Simulation summary

According to DFT (r2SCAN), substitutional Cu on an Si site at the coincidence interface between tetragonal MoSi<sub>2</sub>(110) and Ti(0001) (most stable site, one solute atom per 0.71 nm², matched at 4:9 surface cells, rotated by 0.1°, Ti strained by 2.8% and 2.5%) (remark: an idealized interface, with no sites tried inside the Ti; a lower structure may exist; a lower, rearranged form isn't counted) has a smallest Cu-Si spacing around the Cu solute of 2.48 angstrom, a smallest Cu-Ti spacing around the Cu solute of 2.58 angstrom, a smallest Cu-Mo spacing around the Cu solute of 2.66 angstrom, a Hirshfeld-partitioned magnetic moment of solute Cu of 0.00 μB and a V<sub>Vor</sub>(Cu solute) of 14.0 Å^3.